non-crystalline InGaZnO<sub>4</sub> formed by cooling at 3 kelvin per picosecond, O atom (neighbours Ga at 1.82 Å (which has 4 O), Zn at 1.92 Å (4 O), Zn at 1.99 Å (4 O); 2.47 Å from the defect) at interstitial H (charge -1; as H on metal; nearest metals Zn at 1.7 Å, In at 2.0 Å, Ga at 2.4 Å, Zn at 3.0 Å and Ga at 3.1 Å) by LAK on r2SCAN geometries (remark: such values missed their lab check; a learned potential made the glass; usually not the lowest form at this charge) -> ¹⁷O C_Q 4.41 MHz, quadrupole asymmetry parameter η 0.39